Calculated properties

| Formula | Symmetry | Method | Calculated minimum direct energy gap [eV] |
|---|---|---|---|
| CdZn6S7 | R3m | HISS+SOC | 3.316 |